DFT results

GaHg<sub>2</sub>Te<sub>3</sub>I in Cm, #8
functional: r2SCAN+rVV10
average volume per atom: 35 Å³/atom

Al<sub>2</sub>MnSb<sub>2</sub>Te in P3m1, #156
functional: r2SCAN+rVV10
mass per unit volume: 4.47 g/cm³
formation energy ΔE<sub>cp</sub> relative to the most competing phases: 40 meV atom⁻¹
E<sub>coh</sub>: 3.48 eV/atom